Computed values

* B diffusion along Si³⁺–O–Ge (Ge on a Si⁴⁺ site) at the Si(001)/SiO2 interface (model B, across bridge 5, Si–O–Si bond angle 137°): r2SCAN (VASP, relaxed, arrangements: 3) reaction energy of the hop -1.99 eV, migration barrier 0 eV
* insertion SiH(OH) + H3Si–SiH3 → H3Si–SiH(OH)–SiH3: OrbMol (a learned potential, on PBE0 structures) energy barrier of the insertion reaction 32.24 kJ/mol, ΔE of reaction -153.27 kJ/mol, S–T gap of the attacking species 178.46 kJ/mol